DFT results

| Formula | Space group | System | Theory | Remark | Result |
|---|---|---|---|---|---|
| gallium nitride | - | F_N–Fe_Ga complex, q = +2, S = 5/2, approximate Cs symmetry | PBEsol on HSE06 geometries | - | N↑ − N↓ summed over all F atoms 0.08 electrons; N↑ − N↓ summed over all Fe atoms 3.83 electrons; N↑ − N↓ summed over all Ga atoms 0.16 electrons; N↑ − N↓ summed over all N atoms 0.92 electrons |
| sinoite (disilicon dinitride oxide) | - | F_O–P_Si complex, spin-1/2 center with charge -1 and roughly C1 symmetry | DD-PBE0 on HSE06 geometries | this charge is never the stable one | N↑ − N↓ summed over all F atoms 0.00 electrons; N↑ − N↓ summed over all N atoms 0.27 electrons; N↑ − N↓ summed over all O atoms 0.08 electrons; N↑ − N↓ summed over all P atoms 0.44 electrons; N↑ − N↓ summed over all Si atoms 0.20 electrons |
| monoclinic hafnia | P21/c | F_O–Ti_Hf complex, charge state -1, S = 1, O site with 3 Hf neighbors at 2.08 Å on average, approximate C1 symmetry | r2SCAN on HSE06 geometries | - | N↑ − N↓ summed over all F atoms 0.04 electrons; N↑ − N↓ summed over all Hf atoms 0.14 electrons; N↑ − N↓ summed over all O atoms 0.25 electrons; N↑ − N↓ summed over all Ti atoms 1.57 electrons |
| cubic Y2O3 | Ia-3 | F on O's site next to N on O's site, charge -1, spin 1/2, about C1 symmetry | DD-PBE0 on HSE06 geometries | this charge is never the stable one | N↑ − N↓ summed over all F atoms 0.10 electrons; N↑ − N↓ summed over all N atoms 0.00 electrons; N↑ − N↓ summed over all O atoms 0.34 electrons; N↑ − N↓ summed over all Y atoms 0.56 electrons |
| rutile tin dioxide | - | F_O–N_O complex, +1 charge state, S = 1/2, near-C2v symmetry | r2SCAN on HSE06 geometries | - | N↑ − N↓ summed over all F atoms 0.00 electrons; N↑ − N↓ summed over all N atoms 0.92 electrons; N↑ − N↓ summed over all O atoms 0.11 electrons; N↑ − N↓ summed over all Sn atoms -0.02 electrons |